Simulation summary

[rev-vdW-DF2] reaction Ru(acac)2(CO)2* + O* → Ru(CH3C(O)CHC(CH2)O)(acac)(CO)2* + OH* on Ru(0001), acac: acetylacetonate: TS C···H distance (bond cleavage) = 1.47 Å, H–O distance in the transition state, forming bond = 1.16 Å, absolute value of the transition-state imaginary frequency, frozen slab = 1133 cm^-1, net charge on the adsorbate at the saddle point (Bader partitioning) = -1.62 e, zero-point energy contribution to the forward activation barrier = -0.09 eV